First-principles data

Cd<sub>2</sub>HgS<sub>2</sub>Te (Cm)
functional: DFT-r2SCAN
average electron effective mass: 0.07 m₀

cubic BaTiO<sub>3</sub> (Pm-3m)
functional: DFT-r2SCAN
average electron effective mass: 0.64 m₀
experiment: BaTiO3 (phase not stated): electron mass = 10 m_e (smallest effective mass, slightly oxygen-deficient)

PbTe (Cmcm)
functional: GLLB-SC
average electron effective mass: 0.21 m₀
experiment: PbTe (Fm-3m): electron mass = 0.22 m_e (300 K)

MgCd3Se2Te2 (P3m1)
functional: DFT-PBEsol
average electron effective mass: 0.08 m₀

C8H19AlCl2N2 (P21)
functional: r2SCAN+D3(BJ)
remark: doubtful: the cell isn't fully relaxed
average electron effective mass: 1.04 m₀

Mg<sub>2</sub>RuH<sub>6</sub> (Fm-3m), at a pressure of 12 GPa
functional: DFT-r2SCAN
average electron effective mass: 0.73 m₀

InBiSb<sub>2</sub>O<sub>8</sub> (I-4)
functional: GAM
average electron effective mass: 1.41 m₀

SbGaS<sub>3</sub> (R3m)
functional: rev-vdW-DF2
average electron effective mass: 0.35 m₀

CaGeCl<sub>4</sub> (C2/m)
functional: r2SCAN-L
average electron effective mass: 0.72 m₀

SnPtS2Se2 (Pm)
functional: rev-vdW-DF2
average electron effective mass: 0.52 m₀

LuGa<sub>3</sub>C<sub>3</sub> (Cc)
functional: DFT-HSE06
average electron effective mass: 0.57 m₀

CaGe3Te4 (Pm)
functional: revTPSS
average electron effective mass: 0.21 m₀

BaPbSn<sub>2</sub>O<sub>6</sub> (Pmm2), (010) biaxial strain, ε<sub>∥</sub> = -4.5%, ε<sub>⊥</sub> = 0
functional: DFT-PBEsol
average electron effective mass: 0.28 m₀

C<sub>2</sub>H<sub>6</sub>N<sub>4</sub>Se<sub>2</sub> (P2<sub>1</sub>/c)
functional: BEEF-vdW
remark: doubtful
average electron effective mass: 5.26 m₀

CsGeO<sub>6</sub>Cl (P312)
functional: mBEEF
average electron effective mass: 0.75 m₀

Ba2TlVO6 (R-3)
functional: DFT-HSE06
remark: doubtful
average electron effective mass: 0.31 m₀